Co₃GeSi₅ in P3m1 by r2SCAN -> mean formation energy of a set of vacancies 1.42 eV
MnCo in Pm3̄m by r2SCAN -> mean formation energy of a set of vacancies 2.39 eV
V₂Tc in P3̄m1 by r2SCAN -> mean formation energy of a set of vacancies 3.16 eV
V5Ni2Rh in P-4m2 by r2SCAN -> mean formation energy of a set of vacancies 2.36 eV
LiZrCu₄ in F4̄3m by r2SCAN -> mean formation energy of a set of vacancies 1.31 eV
Zr₄V₄Ge₃Si in P4mm by r2SCAN -> mean formation energy of a set of vacancies 2.93 eV
YNi2Cu3 in P6/mmm by r2SCAN -> mean formation energy of a set of vacancies 1.58 eV
Hf2ZrGe3 in Pnma by r2SCAN -> mean formation energy of a set of vacancies 1.72 eV
Fe₃Co₄Al in R3̄m by r2SCAN -> mean formation energy of a set of vacancies 1.90 eV
Ho₃Rh₂Si₃ in Cmcm by r2SCAN -> mean formation energy of a set of vacancies 1.84 eV
Co₃Al₂Si in P3̄m1 by r2SCAN -> mean formation energy of a set of vacancies 1.08 eV
Sc₂Fe₂RuAl in Cmcm by r2SCAN -> mean formation energy of a set of vacancies 2.29 eV